hydroxylated α-Al2O3(1-102), with 4.1 terminal OH and 4.1 bridging OH per nm², after adsorbing 0.8 HCl per nm² (1.22 nm² cell) was studied in r2SCAN+rVV10 (remark: from a provisional projection; the starting surface has a lower form), where its mean Cl-Al ICOHP (added Cl bonded to 1 Al) equals -5.49 eV and its mean Cl-Al bond order ICOBI (added Cl bonded to 1 Al) equals 0.59. the gas-phase proton-transfer reaction GeH4 + PH3 → GeH3PH2 + H2 was studied in ωB97X-D3(BJ), where its activation entropy at 298 K and 1 bar (from separated reactants, singlet path) equals -120.0 J/(mol K) and its zero-point contribution to the activation enthalpy (from separated reactants, singlet path) equals -1.7 kJ/mol. Within HISS, C on O's site in MgO [Fm-3m] (net spin 1 μB at charge +5 and 0 μB at charge +4) (remark: it has rearranged away from the named sites; one charge is never the lowest (negative U); an unsure charge correction; such values missed their lab check) is found to have a vertical emission energy if radiative (electron capture at charge +5) of 5.28 eV and a vertical photoionization energy (hole release from charge +5) of 2.53 eV. Within r2SCAN, an H atom (neighbours In at 1.89 Å (which has 5 O), In at 1.98 Å (5 O); nearest O at 2.74 and 2.77 Å) at an O vacancy holding one H (charge +1; as H on metal; the missing O was bonded to 4 In; nearest metals In at 2.3 Å, In at 2.4 Å, In at 2.5 Å, In at 2.6 Å and In at 3.5 Å) in amorphous In2O3 (remark: such values missed their lab check, which had only other elements; a learned potential made the glass) is found to have a quadrupole coupling C_Q of ²H of 0.060 MHz and a field-gradient asymmetry η of 0.07.